First-principles data

With DFT-PBE, we obtain for Co substituting for Ru (next to 4 Al and 4 Ti) in TiTaRu2Al2 (Pmm2) (25% Co) a N(E) within ~0.4 eV of EF of 0.587 states/eV per atom.

Calculations on a (111) thin film of In3Y (~11 Å thick) with DFT-PBEsol (remark: doubtful) yield a N(E) within ~0.2 eV of EF of 0.527 states/eV per atom.